Calculated properties

| crystal | space group | case | method | remark | calculated band gap [eV] |
|---|---|---|---|---|---|
| Cu<sub>2</sub>CoSnS<sub>4</sub> (copper cobalt tin sulfide) | I-42m | geometry optimized with r2SCAN | PBEsol with its own U and V | - | 0.40 |
| Pb3Bi2S6 | Cmcm | - | r²SCANh | it relaxed far from the starting structure | 1.37 |